Computed values

| Crystal | Symmetry | System | Method | Remark | Result |
|---|---|---|---|---|---|
| Mn3Co3Ge2Si | P-62m | (20-21) surface | r²SCAN | - | surface energy per unit area 1.6 J m-2 |
| magnesite (MgCO3) | - | temperature: 300, grain: 20, mass of: C, mass: 72.6 | Boltzmann equation in the hybrid HSE06, with C's mass set to 72.6 | - | relative coherence contribution to the lattice thermal conductivity at room temperature (BTE, HSE06, mass of one element modified) 2.42 %; 4ph share of the total scattering rate of heat-carrying phonons at room temperature (HSE06 phonon BTE, mass substitution on one element) 6.7 %; phonon mean free path at 50% cumulative lattice thermal conductivity at room temperature (BTE, HSE06, one element's mass changed) 21.6 nm; lattice thermal conductivity along the a axis at room temperature from the Boltzmann transport equation using HSE06, with the mass of one element altered 13.57 W m-1 K-1; BTE-calculated LTC along the b axis at room temperature using the HSE06 hybrid functional with one element assigned a different mass 13.57 W m-1 K-1; c-axis κL at room temperature (HSE06, phonon BTE, one element's mass modified) 10.76 W m-1 K-1 |
| YRuSi3 | I4mm, No. 107 | spin-orbit: if heavy | anisotropic Eliashberg theory in r2SCAN | - | superconducting transition temperature from anisotropic Eliashberg theory in r2SCAN, including any correction for spin-orbit coupling 4.0 K |
| PdV4O9 | P4/n | - | r2SCAN+U | - | largest atom-resolved magnetic moment 0.69 μ_B; spontaneous magnetization 0.00 T; ferromagnetic stabilization energy relative to the lowest competing magnetic order -83.3 meV per magnetic atom |
| C2O2F6 | C2 | - | r2SCAN+rVV10 | - | mass per unit volume 2.35 g/cm^3; signed distance to the hull of all other phases (positive above) 153 meV/atom; cohesive energy per atom 4.23 eV atom⁻¹ |
| MgS | F-43m | temperature: 300 | r2SCAN+rVV10 | - | max. principal κL (300 K, BTE, r2SCAN) 42.00 W m-1 K-1; directionally averaged lattice thermal conductivity κl at room temperature for a monoisotopic composition (Peierls–Boltzmann equation, r2SCAN) 44.37 W m-1 K-1; r2SCAN BTE 4ph share of heat-carrying phonon scattering at room temperature 11.9 %; mean free path above which phonons carry half of the heat at room temperature (Boltzmann transport, r²SCAN) 61.9 nm; κph,a (300 K, r2SCAN BTE) 42.00 W m-1 K-1; b-axis lattice thermal conductivity at room temperature from the Boltzmann transport equation with r2SCAN 42.00 W m-1 K-1 |
| Pt15Sn14S18 | R3 | - | r²SCAN | - | modulus of rigidity (G) 52 GPa; elastic modulus (E) 133 GPa |
| Na8Li(CN2)3(N3)3 | P4/mmm, No. 123 | - | r²SCAN | - | modulus of rigidity (G) 17 GPa; elastic modulus (E) 44 GPa |
| SrY2B15H2 | I4/mmm | - | r2SCAN, from the optical spectrum | - | plasma frequency of the conduction electrons 3.95 eV |
| Pt2ZrSe4 | I41/a, No. 88 | - | r2SCAN+rVV10 | - | E_form -0.8 eV atom⁻¹ |
| Zr3RuC | P4/mmm, No. 123 | (113) facet | PBEsol | - | surface energy per unit area 2.2 J m-2 |
| BeSi7B55As7 | P1, No. 1 | (10-1) facet | r2SCAN+rVV10 | may be polar | surface energy per unit area 2.8 J m-2 |